SiC (No. 216), Ti_Si at the C-core Lomer edge dislocation, Burgers vector 1/2⟨110⟩, line along ⟨110⟩, glide plane (001), core structure: 5/7 ring, one defect per 12.3 Å of line / HSE06 on r²SCAN geometries (remark: the same calculation in r2SCAN missed its lab check in Si; the crystal between the cell's cores is strongly sheared) / binding energy to the dislocation (positive if they attract, Fermi level 0.34 eV above the valence band): 1.30 eV / binding energy to the dislocation (positive if they attract, Fermi level 2.18 eV above the valence band): 1.30 eV